Hf(OEt)4 adsorbed on β-Si3N4(0001) with 6.0 F and 6.0 NH per nm², 0.67 intact molecules per nm² / r²SCAN+rVV10 / shortest bond from adsorbate Hf to surface F 2.40 Å / shortest hydrogen bond (N-H···O, from the surface's H to the acceptor) 1.96 Å / largest change in Hf-O bond length on adsorption 0.055 Å / largest change in C-O bond length on adsorption 0.022 Å